Calculated properties

crystal & space group & system & theory & remark & result \\
\hline
beryllium zinc telluride (BeZn3Te4) & P-4m2, #115 & -1.2% biaxial strain in the (100) plane & r²SCAN & - & ΔE vs. the undeformed cell 2.624 meV atom⁻¹; average in-plane stress (tensile positive) -1.308 GPa \\
Pb2Sn2SeS2Te & Cm, #8 & - & HSE06 & - & average volume per atom 28.6 Å³/atom \\
ScV2Al4 & I4/mmm & - & PBEsol & - & average volume per atom 15.7 Å³/atom \\
lithium phosphide (Li3P) & Pm-3n, #223 & - & PBEsol & - & lowest optical phonon frequency at Γ (imaginary shown as negative) 214.3 cm^-1; average κL at 300 K 5.769 W/m-K; orientation-averaged phonon thermal conductivity at 300 K for isotopically pure material 5.956 W/m-K \\
Sc-Au-Cu compound Sc2AuCu & Fm-3m, #225 & - & HSE06 & - & formation enthalpy -0.59 eV atom⁻¹ \\
barium calcium antimonide (BaCaSb) & P4/nmm, #129 & - & PBEsol & doubtful & resistivity ρ at 300 K 237.5 μΩ-cm \\
CuPt-type InGaP2 & - & - & HSE06 & doubtful: it includes the strain energy of another functional's geometry & relative energy vs. the P-4m2 polymorph 11.70 meV atom⁻¹ \\
GaBP2 & Cm, #8 & - & r²SCAN & - & electron band mass 0.31 m_e \\
Al2B3N5 & R3m, #160 & -1.5% biaxial strain in the (0001) plane & r²SCAN & doubtful & lattice thermal conductivity parallel to c (300 K) 52.53 W/m-K \\
LaAuSbH & P3m1, #156 & - & r²SCAN & - & largest normal-mode wavenumber at the simulation cell's Brillouin-zone center 1369 cm^-1 \\
GaAl3AsSb3 & P3m1 & - & PBEsol & - & G_VRH 28.31 GPa; VRH Young's modulus 72.58 GPa; C11 94.92 GPa; C12 39.14 GPa; C13 28.48 GPa; C33 117.8 GPa \\
indium gallium sulfide (InGaS3) & P63/mmc, #194 & - & r²SCAN & - & density ρ 4.406 g/cm^3; average distance from each atom to its closest neighbor 2.458 Å; unit-cell parameter a 3.965 Å; c lattice constant 15.54 Å; mean first-shell distance at the S site 2.536 Å \\
Mg2Hg2Te3Se & Cm, #8 & - & r²SCAN & - & electron band mass 0.11 m_e \\
Ag2CdSiSSe3 & Cm, #8 & - & r²SCAN & - & lowest optical phonon frequency at Γ (imaginary shown as negative) 29.67 cm^-1 \\
molybdenum silicide (Mo2Si) & I4/mmm, #139 & - & LDA & - & DOS near EF (about ±0.2 eV) 0.596 states/eV per atom; average vF 4.418 10⁵ m/s \\
NiZn2Si & I4/mmm & - & HSE06 & without LO-TO splitting & top zone-centre optical mode 288 cm^-1 \\
gallium scandium indium nitride (GaSc3InN5) & Imm2, #44 & - & PBEsol & - & θD from elastic constants 664.7 K \\
WZ AlAs & - & -3.6% uniaxial strain along [0001], other dimensions held & GFN1-xTB (tight binding) & - & ΔE vs. the undeformed cell 12.44 meV atom⁻¹; uniaxial stress (+ tensile, − compressive) -5.242 GPa \\
Ge2In2STe4 & P-3m1, #164 & - & LDA & doubtful: the cell is unstable against strain in DFT & G_VRH 12.30 GPa; VRH Young's modulus 33.33 GPa; C11 83.18 GPa; C12 34.35 GPa; C13 22.94 GPa; C33 42.43 GPa \\
Pt3Se4Te2 & C2/m, #12 & - & r2SCAN+rVV10 & - & DOS near EF (about ±0.4 eV) 0.295 states/eV per atom \\
GaVO4 & I-4 & at 2 GPa & PET-MAD-S 1.6 (machine-learned potential) & - & lowest optical phonon frequency at Γ (imaginary shown as negative) 128.4 cm^-1 \\
hafnium tin oxide (HfSnO4) & I-4m2, #119 & +1.6% biaxial strain in the (110) plane & vdW-DF3-opt2 & - & average volume per atom 14.3 Å³/atom \\
Ag-Ga-Al compound AgGa2Al5 & Fmmm, #69 & - & PET-MAD-S 1.6 (machine-learned potential) & - & bulk modulus B 85 GPa \\
Fe-Cu-In compound FeCu4In & F-43m, #216 & - & PET-OMat-S (machine-learned potential) & not the ground state & vL (polycrystal) 4.267 km/s; transverse sound velocity vt of the polycrystalline aggregate 1.996 km/s; θD from elastic constants 279.6 K \\